Computed values

Q: What does GGA-PBEsol give for Al0.67Sc0.33N (wurtzite), Y content 16.7% of cation sites (single-domain (0001) epitaxial film, -3% biaxial strain, alloy modeled by one Al24Sc16Y8N48 SQS) (remark: not checked against measurements)?
A: The second-order elastic constant C11 is 251 GPa, the second-order elastic constant C12 is 152 GPa, the second-order elastic constant C13 is 131 GPa, the second-order elastic constant C33 is 196 GPa and the second-order elastic constant C44 is 67 GPa.

Q: What does r²SCAN give for an O atom (bonded to 2 In and 2 Zn; 2.81 Å from the defect) at an O vacancy (charge 0; the missing O was bonded to 1 In and 3 Zn; nearest metals In at 1.7 Å, Zn at 1.7 Å, Zn at 1.7 Å, Zn at 2.6 Å and Zn at 3.3 Å) in amorphous In-Zn mixed oxide with a molar In-to-Zn ratio of 1:1 (remark: not checked against measurements; a learned potential made the glass; with the core hole its sign may differ)?
A: The initial-state O 1s core-level binding energy shift relative to the O average in the defect-free film is 0.37 eV and the change in the atom's initial-state O 1s binding energy on introducing the defect is 0.14 eV.

Q: What does PBEsol + Boltzmann transport with a constant mean free path give for AuInLu [P-62m, No. 189] (geometry optimized at the r²SCAN level) (remark: the same calculation in r2SCAN missed its lab check; so anisotropic that a polycrystal's value can lie far from the mean)?
A: The apparent carrier concentration from the magnitude of the mean Hall coefficient at 295 K is 0.353 ×10²² cm⁻³ and the carrier Hall mobility normalised to a mean free path of 1 nm at 295 K is 7.42 cm² V⁻¹ s⁻¹.

Q: What does r²SCAN+rVV10 give for an O atom (bonded to O and 2 Hf of the surface) of adsorbed atomic O on hydroxylated (-111) surface of monoclinic HfO2 with 2.3 terminal and 2.3 bridging OH groups per nm² (surface coverage 0.76 nm⁻²)?
A: The O–O(surface) bond distance is 1.48 angstrom, the shortest adsorbate–surface O–Hf distance is 2.12 angstrom, the longest O–Hf(surf) bond length is 2.33 angstrom and the height h above the top non-H atom of the adsorbate-free slab is -0.3 angstrom.

Q: What does HSE06 on r²SCAN geometries give for ordinary-density a-SiO2 from a bond-switching model, with one extra Al atom (+3 charge state, Fermi level at the middle of the gap, averaged over supercells using the most stable site in each) (remark: not checked against measurements; the glass is a bond-switching model)?
A: The solution energy referenced to the isolated Al atom is -0.07 eV.

Task: estimate the r²SCAN result for the 11 O atoms (those within 4 Å of the defect) at an O vacancy holding one H (charge +1; as H on metal; the missing O was bonded to 3 In and 1 Ga; nearest metals Ga at 1.9 Å, In at 2.2 Å, In at 2.4 Å, In at 2.6 Å and Zn at 3.3 Å) in low-density a-InGaZnO4 model with ρ = 5.53 g·cm⁻³ (remark: not checked against measurements; a learned potential made the glass; includes a lasting rearrangement of the glass; without the cell's charged background, about 0.2 eV higher per unit of positive charge).
Answer: average initial-state O 1s core-level binding energy shift relative to the same atoms in the defect-free structure 0.05 eV

Q: What does r²SCAN+rVV10 give for an inhibitor layer of hexanethiol (bound by HexSH → C6H13S* + ½ H2) on bare W(110) (1.48 nm² cell) (remark: this method missed its lab check on layers' densities and losses)?
A: The ΔE per molecule added, θ = 4 → 4.7 nm⁻² is -2.47 eV, the ΔE per molecule added, θ = 4.7 → 5.4 nm⁻² is -1.98 eV, the ΔE per molecule added, θ = 5.4 → 6.1 nm⁻² is -2.25 eV and the ΔE per molecule added, θ = 6.1 → 6.7 nm⁻² is 0.23 eV.

Q: What does CCSD(T)//ωB97X-D3(BJ) give for the gas-phase dissociative electron attachment e⁻ + SiH3CH2SiH2Me → SiH3CH2SiH2 + CH3⁻ (parent molecule: 1,3-disilabutane) (remark: not checked against measurements)?
A: The thermochemical onset at 0 K is 3.73 eV.

Task: estimate the scalar-relativistic r²SCAN result for an isolated pair of neutral Na and Co atoms (lowest electronic state found, the interaction energy over the bare nuclei's repulsion) (remark: not checked against measurements; r2SCAN's free Co atom has a configuration that isn't the lowest in CCSD(T)).
Answer: screening function at r = 0.8 Å 0.0235, screening function at r = 0.9 Å 0.0165, screening function at r = 1 Å 0.0113, screening function at r = 1.1 Å 0.00766, screening function at r = 1.2 Å 0.00529 and screening function at r = 1.3 Å 0.00361

Q: What does PBE0-D3(BJ)/SMD//B3LYP-D4 with no outer waters give for the reaction of [Pt(H2O)4]²⁺ with C2H3O2⁻ in water to give [Pt(C2H3O2)(H2O)3]⁺ and H2O (ligand, in any protonation state: acetate) (remark: the same calculation in ωB97M-V/SMD missed its lab check; the method's mean absolute error on like measurements is 8.8 log units)?
A: The lg K for complex formation at 25 °C is 16.8.

Q: What does binary-encounter-Bethe (BEB) theory on Hartree-Fock orbitals with an ωB97M-V threshold give for gaseous GaMe3(C2H4) (name: (ethylene)trimethylgallium) (remark: not checked against measurements)?
A: The total electron-impact ionization cross section at 10 eV is 0.243 Å², the total electron-impact ionization cross section at 12 eV is 0.991 Å², the total electron-impact ionization cross section at 15 eV is 2.48 Å², the total electron-impact ionization cross section at 20 eV is 6.47 Å², the total electron-impact ionization cross section at 30 eV is 12.1 Å² and the total electron-impact ionization cross section at 50 eV is 16.7 Å².

Task: estimate the r²SCAN result for the Σ9 (552)/(-1-12)[1-10] asymmetric tilt grain boundary in bcc Nb (remark: not checked against measurements).
Answer: work of separation from the relaxed surface energies of the pristine crystal 3.74 J m-2 and bulk W_sep on the GB planes 4.97 J m-2

Q: What does r²SCAN on r²SCAN+rVV10 geometries give for a surface Si atom (bonded to 3 Co and Si, and to N of the adsorbate; 1.4 Å below the adsorbate-free surface's top heavy atom) beside adsorbed atomic N on clean Si-Co-Si trilayer-terminated CoSi2(111) (surface coverage 0.91 nm⁻²) (remark: a bond of the surface opens)?
A: The Bader charge on Si in the ground state is 1.07 e and the final-state partial charge on Si from Bader analysis, including the charge of the core hole is 0.10 e.

Q: What does r²SCAN-D4//PBE0-D3(BJ) give for the gas-phase reaction TiF3Cl → TiF2Cl + F?
A: The bond dissociation enthalpy at 298 K is 573.8 kJ/mol.

Task: estimate the r²SCAN-D4//PBE0-D3(BJ) result for the gas-phase reaction SiH3F → SiH3 + F.
Answer: bond dissociation enthalpy at 298 K 608.0 kJ/mol

Q: What does GGA-PBEsol give for wurtzite GaN with Y on 16.7% of the cation sites ((0001) film at 0% biaxial strain, one quasi-random Ga40Y8N48 cell, uniform polarization reversal through the layered hexagonal structure)?
A: The ferroelectric polarization Ps along c, half of the total reversal 2P_s is 120.5 μC cm⁻².

Task: estimate the optB88-vdW on rev-vdW-DF2 geometries result for an ordered monolayer of the amine C12H27N (R-NH2 → RNH2*, R = dodecyl) on bare (0001)-oriented cobalt surface (remark: this kind of calculation missed its lab check).
Answer: surface density that minimises the energy per adsorbed molecule (3.81, 4.76 and 5.44 compared) 3.81 molecules/nm²

Q: What does optB88-vdW//rev-vdW-DF2 give for the SiF3–NiSi(010) adsorption system (nickel/silicon surface termination, Miller indices in the b < a < c setting) (remark: the same calculation in rev-vdW-DF2 missed its lab check)?
A: The formation energy w.r.t. HF(g) + SiH4(g) + H2(g) is -4.72 eV.

Q: What does CCSD(T)//ωB97X-D3(BJ) give for gaseous TiOF2 (name: difluorooxotitanium) (remark: not checked against measurements)?
A: The first vertical ionization energy is 12.76 eV, the adiabatic ionization potential is 11.77 eV, the VEA is 1.47 eV, the adiabatic electron affinity Eea is 1.78 eV and the first VDE of the corresponding monoanion is 2.00 eV.

Task: estimate the PBEsol + Boltzmann transport with a constant mean free path result for SrNi2P2 [I4/mmm] (r2SCAN structure) (remark: the same calculation in r2SCAN missed its lab check; a component's sign depends on the scattering that is assumed; so anisotropic that a polycrystal's value can lie far from the mean).
Answer: low-field ordinary Hall constant at 295 K for a field applied along the a direction (positive if hole-like) -0.250 ×10⁻¹⁰ m³/C, low-field ordinary Hall coefficient RH at 295 K for B ∥ c 0.438 ×10⁻¹⁰ m³/C and directional mean of the ordinary Hall coefficient for ωcτ ≪ 1 at 295 K (RH < 0 for electrons) -0.021 ×10⁻¹⁰ m³/C

Q: What does scalar-relativistic r²SCAN give for a pair of neutral Cu and Nb atoms in vacuum (most stable electronic state found, plus sign indicates excess positive charge on the Nb side)?
A: The dipole moment μ at an interatomic distance of 2.2 Å is 1.39 D.

Task: estimate the r²SCAN+rVV10 result for one Ni adatom on free-standing monolayer 1H-MoS2 with one Mo replaced by Nb (at the saddle point for penetration through the sheet) (remark: the path crosses beside the opening).
Answer: absolute out-of-plane displacement from the sheet mid-plane 0.00 angstrom, QTAIM charge of Ni 0.26 e, Hirshfeld moment on Ni 0.21 μB, total magnetic moment 1 μB, shortest Ni–Mo distance d_min 2.20 angstrom and shortest Ni–S distance d_min 2.38 angstrom

Q: What does r²SCAN give for an O atom (bonded to 1 In and 3 Zn; 2.61 Å from the defect) at interstitial H (charge -1; as a hydroxyl; nearest metals Zn at 2.3 Å, In at 2.5 Å, In at 2.8 Å, Zn at 2.8 Å and Ga at 3.1 Å) in In-Ga-Zn oxide (amorphous, 1:1:2 metal atomic ratio) (remark: not checked against measurements; a learned potential made the glass; it may ionize in a larger cell; metals trap two of the electrons, and in HSE06 such forms are almost never as stable as charge +1; includes a lasting rearrangement of the glass; without the cell's charged background, about 0.2 eV higher per unit of positive charge; with the core hole its sign may differ)?
A: The initial-state O 1s core-level binding energy shift relative to the O average in the defect-free film is 0.02 eV and the change in the atom's initial-state O 1s binding energy on introducing the defect is 0.10 eV.

Task: estimate the transition-state theory on ωB97M-V//r²SCAN+rVV10 result for H2 adsorbed on methylated amorphous SiO2 (a model of SiOCH), with 2.8 Si-CH3 and 1.4 OH per nm², carrying the product of O-H* + MoF6 → O-MoF5* + HF (1.45 nm² cell, gas at 10 Pa) (remark: not checked against measurements; one patch of a glass that a learned potential made; the slab may have a lower form).
Answer: log10 θeq of the intact molecule at 250 °C, neglecting reactions -7.0